Simulation summary

zirconia (Pca2₁) by HSE06@PBE → calculated electronic band gap 5.9 eV; vs lab value: ZrO2 (phase not stated): band gap = 5.8 eV (gate oxide)
niobium, (111) facet, slab thickness = 8.5 Å by DFT (PBEsol) → electron work function 3.8 eV; vs lab value: work function = 4.37 eV (single crystal, (111) face, recommended from several methods)
Si2GeN4 (P21/m) by HSE06@PBE → calculated electronic band gap 5.2 eV
GaAlTeO₆ (P4̄2₁m), (100) facet, slab thickness = 4.6 Å by DFT (PBE) → E_surf 0.9 J/m^2
ordered Sn₀.₅Ge₀.₅O₂ (Cmmm), (100) facet, slab thickness = 9.7 Å by SevenNet-l3i5 (machine-learned potential) → E_surf 1.0 J/m^2
K₃Ta₂NbO₉ (P4/mmm) by HSE06 hybrid DFT → calculated widest band gap in the vicinity of the Fermi level 2.915 eV, calculated E_gap (HOMO-LUMO) 2.915 eV
PbSnSSe (R3m), (112̄0) facet, slab thickness = 4.2 Å by revTPSS (remark: doubtful: it includes the strain energy of another functional's geometry) → E_surf 0.2 J/m^2
CuPt-ordered GaAs₀.₅Sb₀.₅ by PBE+D3(BJ) → DOS near EF (about ±0.4 eV) 0.045 states/eV per atom